Calculated properties

DFT (PBEsol) gives MnGa2Al6 [P-62m] (remark: doubtful) an average DOS within approximately ±0.2 eV of the Fermi level of 0.335 states/eV per atom. rSCAN gives CdSnAsSb [R3m] (+3% uniaxial strain along [0001]) an average DOS within approximately ±0.2 eV of the Fermi level of 0.050 states/eV per atom, an E$_{strain}$ of 5.413 meV/atom and a uniaxial stress (tension positive) of 1.853 GPa. LDA (VWN) gives CaZrPt2 [P4/mmm] (remark: doubtful) an average DOS within approximately ±0.2 eV of the Fermi level of 0.574 states/eV per atom and a ⟨v$_F$⟩ of 5.035 10⁵ m/s. hybrid DFT (HSE06) gives B27-titanium monoboride an average DOS within approximately ±0.2 eV of the Fermi level of 0.334 states/eV per atom. DFT (PBEsol) gives Mg$_3$ScS$_4$ [#65] an average DOS within approximately ±0.2 eV of the Fermi level of 0.338 states/eV per atom. DFT (r2SCAN) predicts that ZrZnGa2 [P4/mmm] (at 1.5 GPa) has an average DOS within approximately ±0.2 eV of the Fermi level of 0.217 states/eV per atom and a ⟨v$_F$⟩ of 9.899 10⁵ m/s. hybrid DFT (HSE06) gives cubic BaFeO$_3$ [#221] (at 6 GPa) an average DOS within approximately ±0.2 eV of the Fermi level of 0.086 states/eV per atom, a DOS spin polarization near E$_F$ of 100 % and a maximum local spin moment of 3.671 μ_B. DFT (r2SCAN) predicts that BaHfP$_2$ [#166] has an average DOS within approximately ±0.2 eV of the Fermi level of 0.129 states/eV per atom.